Calculated properties

With r2SCAN, we obtain for Bi12RuO20 (I23) a ΔHf of -1.23 eV per atom.
Calculations on Sr2YAg5S6 (C2/m) with r2SCAN yield a ΔHf of -1.22 eV per atom.